{"formula": "clean rutile GeO2(110)", "case": "ordered monolayer of the thiol C4H10S (R-SH → RS* + H*, R = butyl, H* on a surface anion), 3.74 molecules/nm², 2 per cell", "xc": "rev-vdW-DF2", "remark": "this kind of calculation missed its lab check; sensitive to the slab's thickness; such changes were mostly too negative", "change in work function on coating (the step in the vacuum level, with no band bending) [eV]": -1.89}
{"formula": "clean Ta(110)", "case": "ordered monolayer of the sulfonic acid C12H26O3S (R-SO3H → RSO3* + ½ H2, R = dodecyl), 3.72 molecules/nm², 2 per cell", "xc": "optB88-vdW on rev-vdW-DF2 geometries", "remark": "this kind of calculation missed its lab check; such changes were mostly too negative; noisy by about 0.05 eV", "change in work function on coating [eV]": -2.72}
{"formula": "bare Pt(111)", "case": "ordered monolayer of the carboxylic acid C7H5F9O2 (R-COOH → RCOO* + ½ H2, R = 1H,1H,2H,2H-perfluorohexyl), 3.75 molecules per nm², 1 per cell", "xc": "optB88-vdW on rev-vdW-DF2 geometries", "remark": "this kind of calculation missed its lab check; such changes were mostly too negative; noisy by about 0.05 eV", "change in work function on coating [eV]": 0.08}
{"formula": "clean wurtzite ZnO(10-10)", "case": "ordered monolayer of the carboxylic acid C12H22O2 (R-COOH → RCOO* + H*, R = undec-10-enyl, H* on a surface anion), 3.98 molecules/nm², 2 per cell", "xc": "BEEF-vdW on rev-vdW-DF2 geometries", "remark": "this kind of calculation missed its lab check; such changes were mostly too negative", "change in work function on coating (the step in the vacuum level, with no band bending) [eV]": -0.09}
{"formula": "clean AlN(10-10) surface", "case": "ordered monolayer of the thiol C4H10S (R-SH → RS* + H*, R = butyl, H* on a surface anion), 4.32 molecules/nm², 2 per cell", "xc": "rev-vdW-DF2", "remark": "this kind of calculation missed its lab check; such changes were mostly too negative", "change in work function on coating (the step in the vacuum level, with no band bending) [eV]": -0.37}
{"formula": "clean RuAl(110) surface", "case": "ordered monolayer of the thiol C6HF5S (R-SH → RS* + ½ H2, R = pentafluorophenyl), 3.99 molecules/nm², 2 per cell", "xc": "rev-vdW-DF2", "remark": "this kind of calculation missed its lab check; r2SCAN+rVV10's magnetism here may be an artefact; such changes were mostly too negative; a packing with broken molecules is lower, so the layer may not last", "change in work function on coating [eV]": 0.33}
{"formula": "clean Ir(111)", "case": "ordered monolayer of the phosphonic acid C18H39O3P (R-PO(OH)2 → RPO3* + H2, R = octadecyl), 5.24 molecules/nm², 1 per cell", "xc": "r2SCAN+rVV10 on rev-vdW-DF2 geometries", "remark": "this kind of calculation missed its lab check; such changes were mostly too negative", "change in work function on coating [eV]": -1.93}
{"formula": "OH-saturated 4H-SiC(0001), each outermost Si carrying one OH", "case": "ordered monolayer of the aminosilane C15H35NOSi (O-H* + R-SiMe2(NMe2) → O-SiMe2R* + HNMe2, R = 11-hydroxyundecyl), 2.04 molecules/nm², 1 per cell", "xc": "rev-vdW-DF2", "remark": "this kind of calculation missed its lab check; on the hexagonally stacked one of this polytype's two terraces; such changes were mostly too negative; the uncoated slab has two close forms, which differ in work function; the reference surface relaxed to a lower form", "change in work function on coating (the step in the vacuum level, with no band bending) [eV]": 0.16}